{"formula": "Sc5SbSe5(1 0 0)", "sg": "C2/m, No. 12", "case": "d_slab = 11.5 Å", "xc": "PBEsol", "calculated energy band gap [eV]": 0.00}
{"formula": "TaMoS2Te2", "sg": "Pm, No. 6", "case": "sheet, 1 layer thick", "xc": "LDA", "calculated energy band gap [eV]": 0.00}
{"formula": "Nb2SiSTe", "sg": "P3m1", "xc": "HSE06+D3(BJ)", "calculated energy band gap [eV]": 0.00}
{"formula": "BaFe2Si2", "sg": "I4/mmm, No. 139", "xc": "HSE12", "calculated energy band gap [eV]": 0.00}
{"formula": "AgZnGaSe3", "sg": "P1", "xc": "BEEF-vdW", "calculated energy band gap [eV]": 0.00}
{"formula": "In2Al3Sb5(1 0 0)", "sg": "I-4m2, No. 119", "case": "d_slab = 8.9 Å", "xc": "HISS", "calculated energy band gap [eV]": 1.44}
{"formula": "FePtNi2", "sg": "I-4m2", "case": "(100) surface, 3.6 Å film", "xc": "PBEsol", "calculated energy band gap [eV]": 0.00}
{"formula": "sodium diselenide(11-20)", "sg": "P63/mmc, No. 194", "case": "d_slab = 9.3 Å", "xc": "HSE06", "calculated energy band gap [eV]": 1.72}
{"formula": "Cu2CdSiSSe3", "sg": "Cm, No. 8", "xc": "N12-SX", "calculated energy band gap [eV]": 1.75}
{"formula": "Co4PdNi", "sg": "Amm2", "case": "(010) surface, 3.8 Å film", "xc": "r2SCAN", "calculated energy band gap [eV]": 0.00}
{"formula": "MgRh2", "case": "(10-10) film, thickness ~13 Å, In replacing the outermost Mg atoms", "xc": "vdW-DF-C09", "calculated energy band gap [eV]": 0.00}
{"formula": "BaRu2Sb2", "sg": "Fmmm, No. 69", "xc": "HSE06", "calculated energy band gap [eV]": 0.00}
{"formula": "La6CuSe5(0 1 0)", "sg": "C2/m, No. 12", "case": "d_slab = 19.1 Å", "xc": "r2SCAN", "calculated energy band gap [eV]": 0.00}
{"formula": "AuIn2Sn2Sb(11-20)", "sg": "R-3m, No. 166", "case": "d_slab = 10.8 Å", "xc": "HSEsol", "calculated energy band gap [eV]": 0.00}
{"formula": "La2Ni2Ga(0 1 0)", "sg": "C2/c, No. 15", "case": "d_slab = 5.5 Å", "xc": "HSEsol", "calculated energy band gap [eV]": 0.00}
{"formula": "MgYPd", "sg": "Pnma", "case": "(001) surface, 12.8 Å film", "xc": "HSE06", "calculated energy band gap [eV]": 0.00}
{"formula": "WMo2Ge6", "sg": "Immm", "case": "(010) surface, 4.1 Å film", "xc": "HSEsol", "calculated energy band gap [eV]": 0.00}
{"formula": "MgCdHg3S5", "sg": "R3m, No. 160", "xc": "PBEsol+D3", "calculated energy band gap [eV]": 0.29}
{"formula": "Sc2HfGa", "sg": "P4/mmm, No. 123", "xc": "r2SCAN", "calculated energy band gap [eV]": 0.00}
{"formula": "Nb2WTiO8(0 1 0)", "sg": "Cmmm, No. 65", "case": "d_slab = 10.3 Å", "xc": "PBEsol", "calculated energy band gap [eV]": 0.00}
{"formula": "Ba4SbTe2Br", "sg": "I4/mmm, No. 139", "xc": "HISS", "calculated energy band gap [eV]": 1.36}
{"formula": "CaMgGe(1 0 0)", "sg": "Pnma, No. 62", "case": "d_slab = 11.1 Å", "xc": "evGW0@r2SCAN", "remark": "doubtful: the k-points may have missed a band edge, or a crossing of bands", "calculated energy band gap [eV]": 0.59}
{"formula": "CaZnTeO5", "sg": "C2/c, No. 15", "xc": "HISS+SOC", "calculated energy band gap [eV]": 4.87}
{"formula": "SrO2", "sg": "Immm", "case": "(001) surface, 9.7 Å film", "xc": "HISS", "calculated energy band gap [eV]": 4.41}